Computed values

| formula | symmetry | functional | Fermi-level density of states [per eV per atom] |
|---|---|---|---|
| A15 Mo3Al | Pm-3n | r²SCAN | 0.43 |
| orthorhombic Y3Sc2Ag3 | Immm | r²SCAN | 0.92 |
| rhombohedral Ac2RhBr | R-3m | r2SCAN+rVV10 | 0.20 |
| tetragonal Sr2RhAg3Sn4 | P-4m2 | r²SCAN | 0.48 |